orthorhombic Ag<sub>5</sub>AsS<sub>4</sub> (space group No. 36) / PBEsol / electron effective mass m* 0.22 m_0
ordered In<sub>0.2</sub>Ga<sub>0.2</sub>Al<sub>0.6</sub>P (space group No. 44), +2.4% biaxial strain in the (010) plane / PBEsol / electron effective mass m* 0.36 m_0
cubic Na<sub>6</sub>AsPO<sub>8</sub> (space group No. 195), at 5 GPa / PBEsol / electron effective mass m* 0.47 m_0
ScGe2SbTe5 (space group P3m1) / LDA (remark: doubtful) / electron effective mass m* 0.60 m_0
AuAlAsI (space group R3m) / SCAN / electron effective mass m* 0.15 m_0
rhombohedral Li<sub>2</sub>TaAsO<sub>6</sub> (space group No. 146), -1.2% (0001) biaxial strain / PBE / electron effective mass m* 0.74 m_0
CaF2 (space group Fm-3m), +0.5% biaxial strain in the (111) plane / LDA / electron effective mass m* 0.55 m_0
Cs4Au6S5 (space group P31m), +4.5% biaxial strain in the (0001) plane / PBEsol / electron effective mass m* 0.91 m_0